According to r²SCAN, monoclinic (P21/c) ZrO2 with In on 3.12% of the cation sites and Nb on 3.12% of the cation sites (stress-free, one quasi-random Zr30InNbO64 cell) (remark: not checked against measurements) has a mean optical dielectric constant of 4.89.